formula  symmetry  functional  bulk modulus [GPa]
Ga$_{2}$InP$_{3}$  P3m1  GGA-PBEsol  76